Computed values

## tetragonal CaY₂Co₂Si₃O₁₂ (space group I4₁/acd, No. 142)
r2SCANh results
calculated direct band gap: 3.53 eV
theoretical density: 4.63 g/cm³
signed distance to the hull of all other phases (positive above): -13 meV/atom

## Ba5Sb2O2 (space group P4/mmm)
r2SCAN+rVV10 results
calculated energy band gap: 0.59 eV

## (31̄2̄1)-oriented trigonal ScAl₃Te₆ surface (space group P3̄1c, No. 163)
r2SCAN+rVV10 results
surface energy σ: 0.35 J/m2

## (110)-oriented cubic Ni₂₀GaSn₂B₆ surface (space group Fm3̄m, No. 225), no spin
r2SCAN meta-GGA results
electron work function: 4.74 eV